{"formula": "I41md TaAs(101) on Ibam SiSe2(010), fit 2", "xc": "r²SCAN+rVV10", "shortest film–substrate distance [angstrom]": 2.64, "interface dipole potential step ΔV [eV]": 0.398}
{"formula": "cubic V(111)/tetragonal ZrO₂(101)", "xc": "r²SCAN+rVV10", "shortest film–substrate distance [angstrom]": 1.93, "interface dipole potential step ΔV [eV]": 0.452}